Simulation summary

MACE-MPA-0 (machine-learned potential) predicts that RhPtAg (P2/m) (1 + 1 superlattice) has an enthalpy of formation of 0.08 eV/atom.
SCAN predicts that Y4C2SeS (R3m) (1 + 1 superlattice) (remark: doubtful: it includes the strain energy of another functional's geometry) has an enthalpy of formation of -1.43 eV/atom.
r2SCAN meta-GGA gives Ti2Ta2Ru2Co3Ni3 (R3m) (1 + 1 superlattice) an enthalpy of formation of -0.19 eV/atom.
GGA-PBEsol predicts that Ti3In (Pmmn) has an enthalpy of formation of -0.17 eV/atom.